Simulation summary

rVV10 gives YGa2AlN4 (yttrium gallium aluminum nitride) in Pmm2 an electron band mass of 0.22 m₀.
PBEsol gives AgInTe2 (silver indium telluride) in I-42m an electron band mass of 0.17 m₀.
r2SCAN+D3(BJ) predicts that Gd2In2Se5S in Cm has an electron band mass of 0.17 m₀.
LDA gives Ag3Al2GaSe6 (silver aluminum gallium selenide) in C2 (remark: doubtful: the gap is so narrow that the bands may be inverted) an electron band mass of 0.06 m₀.
r²SCAN predicts that Li4Mg3ZnAs4 in P-43m has an electron band mass of 0.31 m₀.
vdW-DF2 predicts that Y2ScNa3O6 (yttrium scandium sodium oxide) in C2/m (remark: doubtful) has an electron band mass of 1.11 m₀.
WC predicts that YSc2Ga3N6 (yttrium scandium gallium nitride) in P-3m1 has an electron band mass of 0.27 m₀.
GLLB-SC gives ordered Ba0.75Ca0.25Te in Cmmm (remark: doubtful) an electron band mass of 0.40 m₀.
r²SCAN gives Au2Al2Se3Te in C2 an electron band mass of 0.18 m₀.
LAK gives Mg2SeTe in R-3m an electron band mass of 0.26 m₀.
PBEsol gives LiTaOsSi (lithium tantalum osmium silicide) in F-43m an electron band mass of 0.32 m₀.
HISS predicts that Rb3La3S3Te2Se in Cm (remark: doubtful) has an electron band mass of 0.57 m₀.
HSE06 predicts that GaAlB2N4 in Pm has an electron band mass of 0.73 m₀.
r²SCAN gives CuHg2As2O8 in P-1 (remark: doubtful: two programs disagree under PBEsol) an electron band mass of 0.55 m₀.
PBEsol predicts that SrSnF6 in R-3m has an electron band mass of 0.57 m₀.
rev-vdW-DF2 predicts that SrAl2S4 in I422 (remark: doubtful) has an electron band mass of 0.31 m₀.
rMS-RPBEl gives BaSrAl2Ga2O8 in P-3 an electron band mass of 0.39 m₀.
LDA+U gives Ca2MgO3 in P-3m1 an electron band mass of 0.65 m₀.
LDA predicts that BaMgTeSe in Pm has an electron band mass of 0.92 m₀.
r²SCAN gives In3Ga2AlAs6 in Pmm2 an electron band mass of 0.04 m₀.
LDA predicts that ScIn2SbTe6 in Pm (remark: doubtful) has an electron band mass of 0.43 m₀.
HSE06 gives NaAgF2 (sodium silver fluoride) in P6_3/mmc an electron band mass of 0.58 m₀.
HSE06 gives LiIrAs2O6 in R3 (remark: doubtful: it relaxed to a cell whose proportions differ from the given one's by over 8%) an electron band mass of 1.58 m₀.
PBEsol gives Na3Nb2BiO9 (sodium niobium bismuth oxide) in P-3m1 an electron band mass of 0.37 m₀.
HLE17 gives SnGeTi2O6 in Pm (remark: doubtful) an electron band mass of 2.52 m₀.
LDA predicts that Cd3PbSeTe3 in R3m has an electron band mass of 0.18 m₀.
TASK gives Ca2GeSiN4 in I-4 an electron band mass of 1.71 m₀.
r2SCAN+D3(BJ)-ATM gives BaHSI in P63mc an electron band mass of 0.74 m₀.
TASK gives FrKCl2 (francium potassium chloride) in R-3m an electron band mass of 0.48 m₀.
r²SCAN gives K2TlGaSe6 (potassium thallium gallium selenide) in Cm (remark: doubtful) an electron band mass of 0.48 m₀.
PBEsol gives CdAl2O4 (cadmium aluminum oxide) in Pnma an electron band mass of 0.31 m₀.
r²SCAN predicts that Mg2Cd4Se3STe2 in P1 has an electron band mass of 0.15 m₀.